Simulation summary

## wurtzite aluminium nitride [#186], nitrogen on the aluminum site (N_Al), charge -3, spin 1/2, about C1 symmetry, nucleus: Al with 4 N at 1.79 to 1.89 Å, 1.79 Å from the atom with the most spin
r2SCAN on HSE06 geometries results
remark: the isotropic part lacks core polarization
isotropic ²⁷Al hyperfine coupling a: 51.2 MHz
axial ²⁷Al hyperfine coupling b (A∥ = a + 2b): 7.03 MHz

## alpha-Al2O3 [R-3c], N on O's site next to a vacancy of Al, charge -1, spin 1/2, about C1 symmetry, nucleus: Al with 5 O at 1.76 to 2.10 Å and 1 N at 2.01 Å, 2.01 Å from the atom with the most spin
r2SCAN on HSE06 geometries results
remark: the isotropic part lacks core polarization
isotropic ²⁷Al hyperfine coupling a: -22.3 MHz
axial ²⁷Al hyperfine coupling b (A∥ = a + 2b): 0.66 MHz